First-principles data

a 5-atom Ag cluster on bare RuAl(110), lowest form found, unreacted with the surface by DFT (PBEsol) (remark: the same calculation in r2SCAN+rVV10 missed its lab check) => energy released per atom when isolated adatoms aggregate into the cluster (positive if exothermic) 0.27 eV, energy required to detach a single atom from the cluster onto the bare surface as an isolated adatom 0.42 eV, formation energy per atom with respect to bulk metal 0.02 eV, Eb/n relative to isolated gas-phase atoms (positive = bound) 3.06 eV, energy cost of dividing into two surface-bound clusters with 3 and 2 atoms 0.58 eV
layer of adsorbed methylcyclopentadienyl on Ir(100), 1.19 nm² cell by RPBE//rev-vdW-DF2 (remark: not checked against measurements) => mean reaction energy per adsorbate for forming the adlayer from CH₄(g) and H₂(g), at 0.8 nm⁻² 5.59 eV, mean reaction energy per adsorbate for forming the adlayer from CH₄(g) and H₂(g), at 1.7 nm⁻² 5.67 eV, mean reaction energy per adsorbate for forming the adlayer from CH₄(g) and H₂(g), at 2.5 nm⁻² 6.06 eV, mean reaction energy per adsorbate for forming the adlayer from CH₄(g) and H₂(g), at 3.4 nm⁻² 6.52 eV
an extra Ni atom in amorphous SiO2 of low density, mean over cells' lowest sites by r2SCAN+rVV10 on r2SCAN geometries (remark: not checked against measurements; the glass is a bond-switching model) => trap level Et − Ev (2+/+) 1.32 eV, trap level Et − Ev (+/0) 3.90 eV, trap level Et − Ev (0/-) 4.94 eV
bismuth in place of an tantalum atom in amorphous Ta₅₀Si₂₀N₃₀, mean over sites by r2SCAN meta-GGA (remark: not checked against measurements; a learned potential made the glass) => E_sub (vs. bulk Bi and bulk Ta) 3.86 eV
GaN(101̄0) passivated by one NH₂ on each outermost Ga and one H on each outermost N, after replacing 4.1 NH₂ per nm² by Cl, 0.99 nm² cell by r2SCAN+rVV10 => HOMO level of the slab's upper half relative to vacuum -6.06 eV, conduction band minimum of the slab's upper half relative to vacuum -3.28 eV
amorphous La2O3, reaction La-O + H2 → La-H + H-O of one molecule with one La-O bond, at one 2.86 Å bond picked as typical, with the attacked La bonded to 8 O, and the leaving O to 4 La at angles of 92°, 93° and 159° to the bond, before the molecule comes by r2SCAN+rVV10 (remark: a learned potential made the glass) => atoms-in-molecules (AIM) charge on the La undergoing attack 2.10 e, atoms-in-molecules (AIM) net charge of the leaving oxygen -1.37 e
amorphous In-Ga-Zn oxide (In:Ga:Zn = 1:4:1), H atom (neighbours Ga at 1.62 Å (which has 3 O), Ga at 1.88 Å (4 O); nearest O at 2.54 and 2.65 Å) at an O vacancy holding one H (charge 0; as H on metal; the missing O was bonded to 3 Ga and 1 Zn; nearest metals Ga at 1.7 Å, Ga at 1.9 Å, Ga at 2.5 Å, Zn at 2.7 Å and Ga at 3.6 Å) by LAK on r2SCAN geometries (remark: not checked against measurements; a learned potential made the glass; it may ionize in a larger cell; this form is never the stable one in HSE06) => one-third of the trace of the ¹H hyperfine tensor 8.5 MHz, ¹H hyperfine coupling tensor principal component (smallest in magnitude) 7.4 MHz, intermediate-magnitude principal value of the ¹H hyperfine tensor 7.5 MHz, ¹H hyperfine coupling tensor principal component (largest in magnitude) 10.5 MHz
a-InGaZnO (In:Ga:Zn = 3:2:1), O atom (neighbours Ga at 1.82 Å (which has 4 O), In at 2.11 Å (6 O), In at 2.22 Å (6 O)), defect-free, quenched sample 7, 1 eV broadening, energy scale calibrated to ZnO's measured peak by r2SCAN with half a core hole (remark: such values missed their lab check; a learned potential made the glass) => photon energy at which the O K-edge absorption cross section first reaches 0.25 Mb 531.64 eV, center of mass of the O K-edge XAS spectrum between 528 and 548 eV 538.64 eV, O K-edge XANES peak energy (peak 1 of 3) 533.9 eV, position of the 2nd of 3 oxygen K-edge absorption peaks 537.5 eV, O K-edge XANES peak position (peak 3 of 3) 545.1 eV
ZrSiO4 (I41/amd), N on O's site next to N on O's site, charge +1, spin 1/2, about C1 symmetry, nucleus: Si with 3 O at 1.62 Å and 1 N at 1.77 Å, 2.57 Å from the atom with the most spin by DD-PBE0 on HSE06 geometries (remark: a lower, rearranged state exists; the isotropic part lacks core polarization) => ²⁹Si isotropic hyperfine coupling constant -65.0 MHz, axial spin-dipolar term b of the ²⁹Si A-tensor (A∥ = a_iso + 2b) -6.88 MHz
reaction Ni(dmap)2* → Ni(CH3N(CH3)CH2C(CH3)O)(dmap)* + H* on Al/Ni-terminated NiAl(110) precovered with 4.9 Al(CH3) per nm², 1.64 nm² cell, dmap: 1-dimethylamino-2-propoxide by r2SCAN+rVV10//rev-vdW-DF2 (remark: the same calculation in rev-vdW-DF2 missed its lab check on clean surfaces' barriers; the layer rearranges into a higher form than its reference, and a lower one may exist; an adsorbed state may be short-lived; the barrier may be too high, as the path starts above the reactants' lowest state) => activation barrier relative to the adsorbed reactant 1.16 eV
near-interface Ga dangling bond (N3 backbonds) + NH₂, SiO₂ on polar GaN, 0.7 Å into the GaN from interface 1, the Ga face, (0001), of GaN against SiO2 by r2SCAN meta-GGA (remark: one site in one model; a metastable level in HSE06; a lower structure may be missing; the passivant also bonds to other atoms; its depth differs with its charge; the same calculation in HSE06 missed its lab check) => thermodynamic charge-state transition energy (+2/+1) from the valence band top of GaN 0.23 eV
diffusion of W along the (101̄1)[12̄10] symmetric tilt GB in hcp Ru by RPBE (remark: the same calculation in r2SCAN missed its lab check) => diffusion activation energy along [12̄10], including any defect formation 3.76 eV, diffusion activation energy along [101̄2̄], including any defect formation 4.28 eV, change in diffusion activation energy from bulk to boundary (direction of lowest activation energy) -1.15 eV, activation enthalpy of s·δ·Dgb relative to volume diffusion, lowest-energy direction -1.34 eV
Cu2O (Pn-3m), Zn on Cu's site next to a vacancy of O, in its lowest form at each charge by HSE06 hybrid DFT (remark: the supercell may bias an open shell's anisotropy; not checked against measurements) => lowest principal elastic dipole moment at charge 0 (positive sign: defect expands the lattice) -10.3 eV, middle principal value of the elastic dipole tensor Pij at q = 0 (positive = expands the crystal) -10.1 eV, largest eigenvalue of the defect force-dipole tensor at charge 0 (positive when the defect expands the lattice) -9.2 eV
gaseous Co(C2H4)2, name: bis(ethylene)cobalt by binary-encounter-Bethe (BEB) theory on Hartree-Fock orbitals with an ωB97M-V threshold (remark: not checked against measurements; its ionization threshold is unsure; spin-contaminated) => σ_ion (total, electron impact, 8 eV) 0.167 Å², σ_ion (total, electron impact, 10 eV) 0.753 Å², σ_ion (total, electron impact, 12 eV) 1.46 Å², σ_ion (total, electron impact, 15 eV) 2.76 Å², σ_ion (total, electron impact, 20 eV) 5.39 Å²
reaction N2H4* → 2 NH2* on Mo(110) precovered with 1.1 PhMe per nm², 1.75 nm² cell by rev-vdW-DF2 (remark: this method missed its lab check on clean surfaces' barriers; the clean surface's cell may differ in width) => difference in gas-referenced transition-state energy between the covered and clean surfaces (covered − clean) 0.20 eV
diffusion of the pair of substitutional W and a vacancy on Al sites along the Σ3 (112)[1-10] symmetric tilt grain boundary in L12 Al3Sc by DFT (PBEsol) (remark: not checked against measurements) => Em along [11̄0] 2.29 eV, Em along [111̄] 2.73 eV, lowest activation energy for migration along the boundary minus that in the bulk 0.07 eV, migration barrier in the easiest direction minus the bulk's, plus the segregation energy -1.03 eV
otherwise clean Si0.5Ge0.5(001)-2×1, strained to the lattice of Si (−2.0%), reaction SnH2* → SnH* + H* (decomposition of an adsorbed fragment; the group's H moves to a surface Ge atom that is bonded to its site) bridging neighbouring atoms of two dimers in one row (Si and Si), 2.36 nm² cell by RPBE//r2SCAN+rVV10 (remark: not checked against measurements; one random arrangement of the alloy) => ΔE to the best-site product found -0.37 eV
polar orthorhombic (Pca21) Hf₀.₇₅Zr₀.₂₅O₂ with Ti on 6.25% of the cation sites, stress-free, one quasi-random Hf23Zr7Ti2O64 cell, single domain, axis 1 the long one and 3 along the polarization as counted from fluorite by r2SCAN+rVV10 (remark: not checked against measurements) => stiffness coefficient C44 93 GPa, stiffness coefficient C55 90 GPa, stiffness coefficient C66 134 GPa
cubic GaAs, sodium replacing gallium, charge -1, spin 1/2, about C3v symmetry, nucleus: Ga with 4 As at 2.44 to 2.46 Å, 2.44 Å from the atom with the most spin, mean of 3 alike by DD-PBE0 on HSE06 geometries (remark: the isotropic part lacks core polarization) => Fermi contact term for ⁶⁹Ga -41.5 MHz, Ga-69 dipolar hyperfine constant A_dip (A∥ = A_iso + 2A_dip) -1.82 MHz
clean Au(111), reaction N2H4 → NHNH2* + H* (dissociative adsorption), 1.16 nm² cell by r2SCAN+rVV10 => ZPE(TS) − ZPE(adsorbed state) -0.27 eV, ZPE correction to the apparent activation barrier, measured from the separated reactants -0.21 eV, zero-point energy correction to the adsorption energy before reaction 0.06 eV, ZPE correction to the reaction energy, separated reactants → product -0.13 eV
pristine (001) facet of m-HfO₂, surface O atom (bonded to 4 Hf; 2.9 Å below the adsorbate-free surface's top heavy atom) beside reacted B2H6 (split into BH2 (on Hf and O) and BH4 (on Hf)), coverage 0.95 per nm² by HSE06 ΔSCF on r2SCAN+rVV10 geometries (remark: its lab check passed, but had no case like this; the surface is metastable, as it has a lower form; other products may be lower) => BE(O 1s) relative to E_vac of the surface prior to adsorption (single-line experimental calibration) 535.90 eV, XPS chemical shift of O 1s from the substrate component -0.14 eV
zincblende AlSb, copper replacing aluminum by r2SCAN+rVV10 => shortest Cu–Sb bond length, q = -1 2.52 Å, displacement of Cu from the lattice site in charge state -1 0.01 Å
gallium vacancy in the vicinity of the interface between a pseudomorphic In₀.₅Ga₀.₅As layer and InP(001), 2.3 Å into the In0.5Ga0.5As from interface 1, at a site bonded to 4 As by HISS (remark: one site in one model; a metastable level in HSE06; the defect moves or rebonds away from this site; the same calculation in HSE06 missed its lab check) => thermodynamic charge-state transition energy (+3/+2) from the valence band top of In₀.₅Ga₀.₅As 0.39 eV
cubic BAs (F4̄3m, #216), C substituting for As at the (111) coherent twin boundary, a rotation twin, charge -1 by r2SCAN (VASP) (remark: not checked against measurements; uncertain by about 0.005 eV from the potential step across the fault) => dopant segregation energy at the site closest to the fault plane, taken from the side of the polar fault with the lower dopant energy, negative values meaning segregation is favored 0.112 eV, dopant segregation energy at the most favorable site near the fault, taken from the side of the polar fault with the lower dopant energy, negative values meaning segregation is favored 0.015 eV